Computed values

Sn5Se4 [P21/c] by DFT-HSE06 → theoretical gap between filled and empty levels 0.000 eV
Rb2NiF4 [I4/mmm], neutral Rb vacancy, 28-atom cell by DFT-PBEsol → theoretical gap between filled and empty levels 0.000 eV
BaNiO3 [P63mc, #186], Ag replacing Ni (Ag_Ni), 1 in 6 by DFT-HSE06 → theoretical gap between filled and empty levels 0.938 eV, net spin moment of the cell 1 μB, largest spin moment on one atom 0.262 μB
stannite Cu2CdGeTe4, As replacing Te (As_Te), 1 in 16 by OFR2 → theoretical gap between filled and empty levels 0.000 eV
cubic antiperovskite Ba3SnO, La replacing Ba (La_Ba), 16.7% La by DFT-HSE06 → theoretical gap between filled and empty levels 0.000 eV
GeBi2Te4 [R-3m, #166], Re replacing Bi (Re_Bi), 1 in 8 by DFT-HSE06 → theoretical gap between filled and empty levels 0.135 eV, net spin moment of the cell 2 μB, largest spin moment on one atom 1.514 μB
stannite Cu2CdGeSe4 [I-42m, #121], Mg replacing Cu (Mg_Cu), 1 in 8 by DFT-HSE06 → theoretical gap between filled and empty levels 0.000 eV
Al7P3As4 [R3m, #160], neutral missing P atom (v_P) (site 1 of 3), 56-atom cell by DFT-HSE06 → theoretical gap between filled and empty levels 0.000 eV
Ti4AlN3 MAX phase, W replacing Al (W_Al), 25% W by DFT-HSE06 → theoretical gap between filled and empty levels 0.000 eV
Pb4Sn3S4Se3 [Cm], Sb substituting for S (site 3 of 4), 1 in 12 by DFT (LDA) → theoretical gap between filled and empty levels 0.000 eV
Hg3ZnSeTe3 [R3m, #160], Sb replacing Te (Sb_Te) (next to 4 Hg), 1 in 12 by SOGGA11 → theoretical gap between filled and empty levels 0.000 eV
Ga7As5Sb2 [P1, #1], neutral As antisite on the Sb site (As_Sb) (site 2 of 2), 28-atom cell by AM05 → theoretical gap between filled and empty levels 0.026 eV
Ga5Al2P3Sb4 [Cm], Zn substituting for Ga (site 3 of 5), 1 in 15 by DFT-HSE06 → theoretical gap between filled and empty levels 0.000 eV
two-layer pseudowollastonite (CaSiO3) [C2/c, #15], Cu replacing Ca (Cu_Ca) (site 2 of 2), 1 in 6 by DFT-HSE06 → theoretical gap between filled and empty levels 3.847 eV, net spin moment of the cell 1 μB, largest spin moment on one atom 0.791 μB
TiN3Cl3 [P-1, #2], S replacing Cl (S_Cl) (site 2 of 3), 1 in 12 by DFT (LDA) → theoretical gap between filled and empty levels 0.397 eV
W3MoS2Se4Te2 [P3m1, #156], As replacing Se (As_Se) (site 3 of 4), 1 in 12 by HSE06+D3(BJ) → theoretical gap between filled and empty levels 0.000 eV